Simulation summary

Crystal; Symmetry; Functional; Result
Ba1 Br4 I4 Sr3; Pm, no. 6; r²SCAN; "average nearest-neighbor distance around Ba (CN = 9) 3.485 Å; average nearest-neighbor distance around Sr (CN = 9) 3.418 Å"
BaN6; P21/m; HSE; average nearest-neighbor distance around Ba (CN = 9) 2.938 Å